Simulation summary

molybdenum telluride MoTe2, Te_Mo⁰ in a sheet, Te-rich limit, 36-atom supercell
functional: PBEsol
formation energy E_f: 3.19 eV

ordered Sn0.0625Ge0.1875Si0.75 [P1, no. 1], Cu_i⁰, pure-element reservoirs, 32-atom supercell
functional: PBEsol
formation energy E_f: 1.25 eV

strontium calcium titanium oxide SrCaTi2O6 [I-42m, no. 121], Ti_Ca⁰, pure-element reservoirs, 40-atom supercell
functional: PBEsol
formation energy E_f: 2.98 eV

GeO6SiSn [P1, no. 1], v_O⁰ (site 1 of 6), pure-element reservoirs, 27-atom supercell
functional: PBEsol
formation energy E_f: 3.60 eV